Computed values

amorphous Ga-Zn-O with Ga:Zn = 2:1, Ga atom (bonded to 4 O; 3.99 Å from the defect) at an O vacancy holding one H (charge +1; as H on metal; the missing O was bonded to 2 Ga and 1 Zn; nearest metals Ga at 1.7 Å, Zn at 3.0 Å, Ga at 3.0 Å, Ga at 3.2 Å and Ga at 3.5 Å) by LAK on r2SCAN geometries (remark: such values missed their lab check; a learned potential made the glass; includes a lasting rearrangement of the glass) -> ⁷¹Ga quadrupolar coupling constant C_Q 11.5 MHz
amorphous In-Ga-O with In:Ga = 1:5, Ga atom (bonded to 5 O at 1.83 to 2.28 Å), defect-free, quenched sample 4 by HSE06 on r2SCAN geometries (remark: such values missed their lab check; a learned potential made the glass) -> ⁷¹Ga quadrupolar coupling constant C_Q -17.0 MHz
amorphous form of InGaZnO4, Ga atom (neighbours O at 1.80, 1.82, 1.86 and 1.89 Å; nearest metal Zn at 2.90 Å; 3.65 Å from the defect) at interstitial H (charge +1; as a hydroxyl; nearest metals Ga at 2.6 Å, In at 2.7 Å, In at 2.7 Å, Ga at 3.0 Å and Zn at 3.4 Å) by HSE06 on r2SCAN geometries (remark: such values missed their lab check; a learned potential made the glass; includes a lasting rearrangement of the glass) -> ⁷¹Ga quadrupolar coupling constant C_Q 14.3 MHz, electric-field-gradient (EFG) asymmetry η 0.82
amorphous Ga-Zn oxide (Ga:Zn = 5:1), Ga atom (bonded to 4 O; 3.30 Å from the defect) at an O vacancy holding two H (charge +2; as one H on metal and a hydroxyl; the missing O was bonded to 2 Ga and 1 Zn; nearest metals Ga at 1.8 Å, Ga at 2.1 Å, Zn at 2.5 Å, Ga at 2.9 Å and Ga at 3.1 Å) by r²SCAN (remark: such values missed their lab check; a learned potential made the glass; the sign means little, as η is near 1) -> ⁷¹Ga quadrupolar coupling constant C_Q 19.8 MHz, electric-field-gradient (EFG) asymmetry η 0.92